[r2SCAN] CoHf3S6 (space group R-3): plasma frequency = 2.45 eV, RMS Fermi velocity = 3.76 ×10⁵ m/s, resistivity–mean free path product (ρλ) = 33.1 ×10⁻¹⁶ Ω m², smallest principal plasma frequency = 1.16 eV, maximum plasma energy ħω_p = 2.89 eV, figure of merit ρλ along the optimal transport axis = 24.2 ×10⁻¹⁶ Ω m²